{"compound": "GaP", "system": "Hf dopant on a Ga site, total magnetic moment 0 μB for q = +1 and 1 μB for q = 0", "method": "HISS", "remark": "such values missed their lab check", "photon energy of vertical emission on electron capture at charge +1, if radiative [eV]": 0.70, "E_opt (vertical), electron photoionization to the conduction band from charge 0 [eV]": 0.91, "photon energy of vertical emission on hole capture at charge 0, if radiative [eV]": 1.64, "vertical photoionization energy for hole emission from charge state +1 [eV]": 1.84}
{"compound": "bare Nb(110)", "system": "ordered monolayer of the phosphonic acid C8H19O3P (R-PO(OH)2 → RPO3H* + ½ H2, R = octyl), 5.21 molecules per nm², 2 per cell", "method": "r²SCAN+rVV10 on rev-vdW-DF2 geometries", "remark": "this kind of calculation missed its lab check; such changes were mostly too negative", "work function change upon coating [eV]": -2.72}
{"compound": "O-precovered Ir(111)-(2×2) (¼ ML, fcc hollows) after F uptake of 11.8 per nm²", "system": "reaction HF(g) → F(surface) + 1/2 H2(g), 1.02 nm² slab cell", "method": "r²SCAN+rVV10", "remark": "this method missed its lab check; a rebuilt layer, which a real surface needn't reach; r2SCAN+rVV10's magnetism here may be an artefact", "integral reaction energy at this coverage, averaged from zero coverage [eV]": 0.50}
{"compound": "α-quartz SiO2(0001), bare and closed by Si–O–Si bridges", "system": "one impact of a neutral 50 eV Ar atom, incident along the normal, aimed at a point 0.1 Å from the highest Si atom, on a line that passes 1.57 Å from O at the top and 1.51 Å from O 0.1 Å below the top, slab at 0 K, at the moment of the greatest force on the projectile", "method": "HSE06 on r²SCAN geometries", "remark": "not checked against measurements; one trajectory, not a mean", "system potential energy measured from that of the unperturbed target and the free projectile [eV]": 29.80}